Simulation summary

amorphous InGaZnO4 of low density (4.75 g/cm³), Zn atom (bonded to 5 O; to 4 O without the defect; 2.77 Å from the defect) at interstitial H (charge +1; as a hydroxyl; nearest metals Ga at 2.4 Å, In at 2.6 Å, Zn at 2.8 Å, Ga at 3.2 Å and Zn at 3.3 Å); r2SCAN meta-GGA (remark: such values missed their lab check; a learned potential made the glass); C_Q (e²qQ/h) of ⁶⁷Zn: 43.2 MHz; quadrupole asymmetry parameter η: 0.60